With rev-vdW-DF2//r2SCAN+rVV10, we obtain for hydroxylated rutile SnO2(110), with 4.7 terminal OH and 4.7 bridging OH per nm², after replacing 9.3 OH per nm² by Br (1.29 nm² cell) (remark: sensitive to the slab's thickness) a vacuum level shift relative to the unmodified surface, referenced to the electrostatic potential deep in the slab of 0.24 eV.
With RPBE//r2SCAN+rVV10, we obtain for fluorinated monoclinic ZrO2(001), with 7.5 bridging F per nm², after replacing 2.8 O per nm² by 2 F each (surface unit cell of 1.07 nm²) (remark: a rebuilt layer, which a real surface needn't reach) a vacuum level shift relative to the unmodified surface, referenced to the electrostatic potential deep in the slab of 0.92 eV.
Calculations on bixbyite-type Y2O3(111) prehydroxylated with 3.1 OH/nm² in bridge sites, after uptake of 1.0 HCl/nm² (surface unit cell of 1.94 nm²) with RPBE//r2SCAN+rVV10 (remark: a rebuilt layer, which a real surface needn't reach) yield a vacuum level shift relative to the unmodified surface, referenced to the electrostatic potential deep in the slab of 0.31 eV.
Calculations on one-OH-one-H-per-dimer Ge(100)-(2×1) with all OH on the same side of the row, after 1.6 nm⁻² of the OH is displaced by F (surface unit cell of 1.28 nm²) with RPBE//r2SCAN+rVV10 (remark: r2SCAN+rVV10 missed its lab check on level shifts) yield a vacuum level shift relative to the unmodified surface, referenced to the electrostatic potential deep in the slab of 0.51 eV.
With HSE06//r2SCAN+rVV10, we obtain for rearranged amorphous SiO2 with free OH groups after adsorption of 2.8 HCl/nm² (surface unit cell of 1.45 nm²) (remark: a rebuilt layer, which a real surface needn't reach; one patch of a glass that a learned potential made) a vacuum level shift relative to the unmodified surface, referenced to the electrostatic potential deep in the slab of 0.32 eV.
With rev-vdW-DF2//r2SCAN+rVV10, we obtain for initially bare tetragonal SrTiO3(001), TiO2-ended, after replacing 7.4 O per nm² by S (1.21 nm² cell) (remark: a rebuilt layer, which a real surface needn't reach) a vacuum level shift relative to the unmodified surface, referenced to the electrostatic potential deep in the slab of 1.07 eV.
With rev-vdW-DF2//r2SCAN+rVV10, we obtain for Si(111):H with one H on every top-layer Si atom, after uptake of 1.7 HCl per nm² (surface unit cell of 1.15 nm²) (remark: a rebuilt layer, which a real surface needn't reach; r2SCAN+rVV10 missed its lab check on level shifts) a vacuum level shift relative to the unmodified surface, referenced to the electrostatic potential deep in the slab of 0.27 eV.
With HSE06//r2SCAN+rVV10, we obtain for 4H-SiC(11-20), originally bare, with an adsorbed HF density of 0.9 nm⁻² (surface unit cell of 1.07 nm²) (remark: r2SCAN+rVV10 missed its lab check on level shifts) a vacuum level shift relative to the unmodified surface, referenced to the electrostatic potential deep in the slab of 0.06 eV.